Simulation summary

CaCuO2 (Cmcm); r²SCAN; root mean square displacement (RMSD) of O along the crystallographic a axis at 298 K: 0.115 Å; u_rms(O) along b at 298 K: 0.071 Å; u_rms,∥c(O, 298 K): 0.079 Å
Sr6Cr9O2S22 (R-3), at 300 K; r²SCAN; frequency ω at which the normalized cumulative κL reaches 50%: 36 cm^-1; frequency ω at which the normalized cumulative κL reaches 90%: 114 cm^-1
gallium chromium titanium selenide (GaCr3TiSe8) (R3m, no. 160); r²SCAN; maximum phonon frequency: 328 cm^-1; maximum longitudinal phonon frequency at the Gamma point: 325 cm^-1; DOS-weighted average phonon frequency ωav: 178 cm^-1; first-moment Debye temperature: 342 K; width of the widest forbidden frequency range between phonon bands: 10 cm^-1; ZPE: 33.1 meV/atom
β-strontium orthosilicate (P2_1/c, no. 14), temp. 300 K; r²SCAN; median mean free path of heat carriers: 15 nm; thermal-conductivity-weighted median phonon group velocity: 2.8 km/s; median τph (heat carriers): 4.9 ps
praseodymium orthophosphate (P2_1/c, no. 14); r²SCAN; root mean square displacement (RMSD) of Pr along the crystallographic a axis at 298 K: 0.068 Å; u_rms(Pr) along b at 298 K: 0.065 Å; u_rms,∥c(Pr, 298 K): 0.066 Å; root mean square displacement (RMSD) of P along the crystallographic a axis at 298 K: 0.061 Å; u_rms(P) along b at 298 K: 0.064 Å; u_rms,∥c(P, 298 K): 0.063 Å
ordered GeSe0.8S0.2 (C2/m, no. 12); HSE06+SOC; thermopower of the undoped material at 300 K assuming DOS-proportional scattering: 258 μV K⁻¹; thermopower of the undoped material at 600 K assuming DOS-proportional scattering: 161 μV K⁻¹; thermopower of the undoped material at 900 K assuming DOS-proportional scattering: 122 μV K⁻¹
bradleyite (Na3Mg(CO3)(PO4)); r²SCAN; average on-site IFC (Na): 55 N/m; average on-site IFC (Mg): 170 N/m; average on-site IFC (C): 911 N/m; average on-site IFC (P): 1042 N/m; average on-site IFC (O): 361 N/m
CdZnTeSe (Cc, no. 9), temp. 300 K; r2SCAN+rVV10; ω at 50% κph accumulation (100 nm grains): 38 cm^-1; ω at 90% κph accumulation (100 nm grains): 100 cm^-1
ordered Bi2Te2.5S0.5 (Cm, no. 8), negative charge carriers (e⁻); r2SCAN+SOC (remark: The undoped crystal's own electrons and holes change the coefficient by 10 μV/K or more up to 10¹⁹ per cm³ at 300 K, up to 10¹⁹ at 600 K and up to 10²⁰ at 900 K, and the second set's often at heavier doping and lower temperature too. Those values hang on the gap, and on giving electrons and holes the same relaxation time. r2SCAN usually makes a gap too narrow. HSE06 gives these bands a gap of 0.04 eV); absolute Seebeck coefficient S(T = 900 K) at doping level N = 1e+18 cm⁻³: -9 μV K⁻¹; absolute Seebeck coefficient S(T = 900 K) at doping level N = 1e+19 cm⁻³: -23 μV K⁻¹; absolute Seebeck coefficient S(T = 900 K) at doping level N = 1e+20 cm⁻³: -93 μV K⁻¹
hexagonal Sb2Te (P-3m1, no. 164), negative charge carriers (e⁻); r2SCAN+SOC (remark: The undoped crystal's own electrons and holes change the coefficient by 10 μV/K or more up to 10¹⁹ per cm³ at 300 K, up to 10²⁰ at 600 K and up to 10²⁰ at 900 K, and the second set's often at heavier doping and lower temperature too. Those values, of which some even have their sign reversed, hang on the gap, and on giving electrons and holes the same relaxation time. r2SCAN usually makes a gap too narrow); absolute Seebeck coefficient S(T = 600 K) at doping level N = 1e+18 cm⁻³: 11 μV K⁻¹; absolute Seebeck coefficient S(T = 600 K) at doping level N = 1e+19 cm⁻³: -12 μV K⁻¹; absolute Seebeck coefficient S(T = 600 K) at doping level N = 1e+20 cm⁻³: -150 μV K⁻¹; absolute Seebeck coefficient S(T = 600 K) at doping level N = 1e+21 cm⁻³: -78 μV K⁻¹
barium magnesium aluminum nitride (BaMg2Al2N4) (Cm, no. 8); r²SCAN; shortest Al–N distance: 1.89 Å; shortest Mg–N distance: 2.03 Å; shortest Ba–N distance: 2.79 Å
scandium cobalt carbide (Sc3CoC4) (Immm, no. 71); r²SCAN (remark: without LO-TO splitting); highest optical phonon frequency at Γ: 1065 cm^-1